Q: What does r²SCAN give for CaV2O6 in P-31m (remark: doubtful)?
A: The effective mass of electrons is 3.47 m_e.

Q: What does PBEsol give for Cu1 F6 Ta1 in P4₂/mcm, #132?
A: The effective mass of electrons is 2.49 m_e.

Task: estimate the LDA result for RbLi2BrCl2 in Immm.
Answer: effective mass of electrons 0.38 m_e

Task: estimate the GLLB-SC result for Al1 As4 Ga1 In1 Sc1 in Pm, #6 (external pressure of 2 GPa).
Answer: effective mass of electrons 0.12 m_e

Task: estimate the rVV10 result for C₂H₇N₃S₂ in P1̄, #2 (external pressure of 2 GPa) (remark: doubtful: the cell isn't fully relaxed).
Answer: effective mass of electrons 1.69 m_e

Q: What does r²SCAN give for ScCuS2 in R-3m?
A: The effective mass of electrons is 0.75 m_e.

Q: What does HSE06 give for 4H-GeC in P63mc (-1.5% uniaxial strain along [0001]) (remark: doubtful: the result may have an error that comes from the set-up or the analysis)?
A: The effective mass of electrons is 0.36 m_e.

Task: estimate the rVV10 result for Br3 C1 F3 Ge1 in C2/m, #12 (external pressure of 2 GPa).
Answer: effective mass of electrons 1.45 m_e

Q: What does PBEsol give for wurtzite-stannite MgCu₂SiS₄ (-0.75% isotropic strain within the (100) plane)?
A: The effective mass of electrons is 0.25 m_e.

Q: What does r²SCAN+D3(BJ) give for C₁₂H₁₂P₂S₂ in P1̄, #2 (external pressure of 3 GPa)?
A: The effective mass of electrons is 1.25 m_e.

Task: estimate the TPSS result for As2 Bi1 Cs1 Mg3 Zn1 in Pmm2, #25 (remark: doubtful).
Answer: effective mass of electrons 0.34 m_e

Task: estimate the LDA result for Au1 Cu1 Na2 Se2 in C2/m, #12 (remark: doubtful: the gap is so narrow that the bands may be inverted).
Answer: effective mass of electrons 0.23 m_e

Q: What does r²SCAN give for Pb3ZnS3Se in R3m?
A: The effective mass of electrons is 0.27 m_e.

Q: What does HSEsol give for Cu1 H3 K1 in I4/mmm, #139 (remark: doubtful)?
A: The effective mass of electrons is 0.30 m_e.

Q: What does r²SCAN+D3(BJ) give for CClF3 in Cmc21 (at 3 GPa)?
A: The effective mass of electrons is 2.30 m_e.

Task: estimate the AM05 result for SrCaSn2O6 in P4/mmm.
Answer: effective mass of electrons 0.17 m_e

Q: What does r²SCAN give for Mo1 O4 W1 in Amm2, #38 (remark: doubtful)?
A: The effective mass of electrons is 0.63 m_e.

Q: What does r²SCAN+D4 give for Mg1 S4 Se2 Zn5 in P3m1, #156 (external pressure of 2 GPa)?
A: The effective mass of electrons is 0.19 m_e.

Task: estimate the vdW-DF result for C₂H₆Cd in P2₁/c, #14 (external pressure of 2 GPa).
Answer: effective mass of electrons 0.80 m_e

Task: estimate the rVV10 result for Cl1 H3 Sn1 in Cmc2₁, #36.
Answer: effective mass of electrons 0.44 m_e

Task: estimate the r²SCAN result for SiO2 in P6222.
Answer: effective mass of electrons 0.52 m_e
When SiO2 (amorphous) is measured, the electron mass is 0.5 m_e (film, tunnelling effective mass, thermally grown thin oxide, Fowler-Nordheim tunnelling).

Task: estimate the rVV10 result for C₁₂H₂₈NiP₂Se₄ in P2₁/c, #14 (external pressure of 6 GPa) (remark: doubtful).
Answer: effective mass of electrons 1.90 m_e

Task: estimate the HSE06+D3 result for elemental nitrogen (N) in C2/c, #15 (external pressure of 2 GPa).
Answer: effective mass of electrons 1.49 m_e

Task: estimate the PBEsol result for Ag1 F6 Na2 Tl1 in R3, #146 (-2% isotropic strain within the (112̄0) plane).
Answer: effective mass of electrons 0.57 m_e